Computed values

DFT-PBEsol predicts that monoclinic Ge3Si2Sn (No. 8) ((001) biaxial strain, ε_∥ = +2%, ε_⊥ = 0) (remark: without LO-TO splitting) has a maximum zone-center phonon frequency (no LO-TO splitting) of 426 1/cm.

DFT-PBEsol predicts that rhombohedral AlCdSbSe (No. 160) has a volume of 28.4 Å³ per atom.

DFT-PBEsol gives hexagonal Ag2CaSn3 (No. 191) a volume of 25.2 Å³ per atom.

DFT-PBEsol gives LaCdZnAl2 (I-4m2) a bulk resistivity × MFP, basal plane of 19.38 10⁻¹⁶ Ω m², a ρ_0λ along c of 18.18 10⁻¹⁶ Ω m², a Voigt-Reuss-Hill Poisson ratio ν_VRH of 0.241, a longitudinal sound velocity v_l (polycrystalline) of 4.798 km s⁻¹, a transverse sound velocity v_t of the polycrystalline aggregate of 2.802 km s⁻¹ and a Debye characteristic temperature from elastic data of 335.4 K.

vdW-DF-cx predicts that Sc3AlN4 (I4/mmm) (+1% biaxial strain in the (001) plane, other dimensions held) has a strain energy of 3.062 meV atom⁻¹ and an average in-plane stress (σ_xx + σ_yy)/2 (tensile > 0) of 4.846 GPa.

WC predicts that monoclinic HfSi6TaV (No. 3) has a DOS within ~0.2 eV of E_F of 0.267 states/eV per atom.

DFT-r2SCAN gives monoclinic Br2ClCs2Hg2I3 (No. 6) a calculated band gap of 2.52 eV.

BEEF-vdW gives černýite (CdCu2S4Sn) (remark: without LO-TO splitting) a maximum zone-center phonon frequency (no LO-TO splitting) of 318 1/cm.

MS1 gives orthorhombic In2O8SbW (No. 65) a formation enthalpy of -1.72 eV per atom.

DFT-PBEsol gives B11 AuTi (No. 129) (+2.4% [001] uniaxial strain) a minimum optical phonon frequency ω_min at the Γ point (imaginary modes negative) of 102.0 1/cm.

DFT-PBEsol gives ScBi2InO6 (R3) an ε_s of 38.2.

DFT-HSE06 gives Sc3N2 (P-3m1) (+1.5% biaxial strain in the (0001) plane) a DOS within ~0.2 eV of E_F of 0.265 states/eV per atom, a strain energy of 7.349 meV atom⁻¹ and an average in-plane stress (σ_xx + σ_yy)/2 (tensile > 0) of 5.423 GPa.

PET-OMAD-S (machine-learned potential) gives tetragonal Cr4Ru (No. 87) ((001)-plane biaxial strain: -1%) a volume of 11.5 Å³ per atom.

vdW-DF2 predicts that Li5Se (P-62m) has a volume of 17.7 Å³ per atom.

DFT-PBEsol predicts that cubic AlBa2O6Sb (No. 225) has a minimum optical phonon frequency ω_min at the Γ point (imaginary modes negative) of 136.6 1/cm, an average high-frequency dielectric constant of 4.562, a lattice thermal conductivity (κ_xx + κ_yy + κ_zz)/3 at 300 K of 8.358 W/(m·K), a directionally averaged lattice thermal conductivity at 300 K without isotope scattering of 8.393 W/(m·K), an isotropically averaged refractive index n(λ → ∞) of 2.136 and an optical birefringence (extraordinary minus ordinary) of 0.000.

GW (G0W0 from r2SCAN) gives Sr3CaBr8 (I4/mmm) (+3% uniaxial strain along [001]) a calculated minimum direct band gap of 6.156 eV.